| formula | space group | system | method | remark | result |
|---|---|---|---|---|---|
| tetragonal Ti2MoAl5 | #123 | neutral point defect Ti_Al (next to 8 Al and 4 Mo), 32-atom cell, from the pure elements | r2SCAN+SOC | - | E_form -0.5 eV |
| AgSbSe | Pnma | - | r2SCAN | - | mean atomic volume 29 A^3/atom |
| trigonal TaNb2SiC4 | #156 | neutral point defect V_Ta, 32-atom cell, from the pure elements | LAK | doubtful: it includes the strain energy of another functional's geometry | E_form 3.4 eV |
| hexagonal SrPdP(11-20) | #187 | 6.1 Å film | r2SCAN+D3(BJ)-ATM+SOC | - | density of states within about 0.2 eV of the Fermi energy 0.998 states/eV per atom |
| cubic Ba2PoMnO6 | #225 | neutral point defect V_Po, 40-atom cell | r2SCAN0 | not the ground state; doubtful | total magnetization of the cell 8 Bohr magnetons |
| cubic TiMnRuAl(110) | #216 | 6.3 Å film | WC | doubtful: it includes the strain energy of another functional's geometry | surface energy σ 2.5 J m⁻² |
| monoclinic Cd2Hg2ZnS5(010) | #8 | 4.1 Å film | optB88-vdW | - | E_vac − E_VBM 5.9 eV |
| tetragonal MgSO4 (magnesium sulphate) | #141 | (100) surface plane, 9.9 Å film | LAK | - | electron affinity (EA) 2.0 eV |
| rhombohedral Mg4RhAu2Ag | #166 | point defect Sn_Mg (next to 3 Ag, 4 Au, 6 Mg and 1 Rh), 1 in 16 | PBEsol | - | density of states within about 0.4 eV of the Fermi energy 0.305 states/eV per atom |
| orthorhombic Cu2Te (cuprous telluride) | #63 | sheet, 2 layers | vdW-DF3-opt1 | doubtful: the k-mesh, or the interpolation on it, may be too coarse | density of states within about 0.2 eV of the Fermi energy 0.583 states/eV per atom |
| 1T-vanadium(IV) sulfide | #164 | point defect Te_V, 25% Te | LDA | - | density of states within about 0.4 eV of the Fermi energy 0.557 states/eV per atom; near-EF spin polarization 40.44 %; total magnetization of the cell 2.991 Bohr magnetons; maximum site-projected spin moment 0.917 Bohr magnetons |
| rhombohedral InGa3AsSb3(11-20) | #160 | 8.6 Å film | PBEsol | - | E_vac − E_VBM 4.7 eV |
| tetragonal Sr2Pd2Ag(100) | #127 | 7.4 Å film | HSE06 | - | work function 2.5 eV |
| In2AlGaS3Se | - | sheet | LDA | doubtful: it includes the strain energy of another functional's geometry | heat of formation -0.6 eV per atom |
| infinite-layer SrCuO2 | P4/mmm | Fe substituting for Cu, 1 in 8 | HSE06 | doubtful: the cells may be in different spin or electronic states, so their differences needn't come from the stated change | density of states within about 0.4 eV of the Fermi energy 0.021 states/eV per atom |
| monoclinic Ta2NbW3 | #12 | point defect Hf_Ta (site 2 of 3), 1 in 12 | HSE06 | - | density of states within about 0.4 eV of the Fermi energy 0.664 states/eV per atom |
| Ca6YSe8 | I4/mmm | - | r2SCAN | - | lattice constant a 8.364 Å; length of lattice vector c 11.83 Å |
| triclinic MgCd2ZnO4 | #1 | neutral point defect V_Mg, 32-atom cell | r2SCAN | - | total magnetization of the cell 2 Bohr magnetons; maximum site-projected spin moment 0.468 Bohr magnetons |
| tetragonal Ca2RuNiGe2 | #115 | neutral point defect Ge_Ru, 24-atom cell | r2SCAN+rVV10 | - | density of states within about 0.4 eV of the Fermi energy 0.529 states/eV per atom |
| monoclinic RuBiSb(010) | #14 | 13.6 Å film | HSE06 | - | electron affinity (EA) 4.4 eV |
| hexagonal VMoN2(11-20) | #187 | 7.0 Å film | HSE06 | - | density of states within about 0.2 eV of the Fermi energy 0.294 states/eV per atom |
| hexagonal ZrAgAl(10-10) | #189 | 17.6 Å film | r2SCAN+SOC | - | density of states within about 0.2 eV of the Fermi energy 0.656 states/eV per atom |
| tetragonal Mg2TiIr5B2 | #127 | point defect Cu_Ir (4-fold site), 1 in 20 | HSE06 | doubtful | substitutional energy 1.7 eV |
| triclinic Sr3Ga8 | #2 | neutral point defect V_Ga (site 2 of 4), 44-atom cell, Ga-rich | r2SCAN+SOC | doubtful: it includes the strain energy of another functional's geometry | E_form 2.0 eV |